r²SCAN+rVV10 predicts that GaInSe$_3$ [C2/m] has an E$_{form}$ of -0.61 eV atom⁻¹.
r2SCAN meta-GGA gives silver tin diselenide [R$\bar{3}$m] a calculated bandgap energy of 0.00 eV.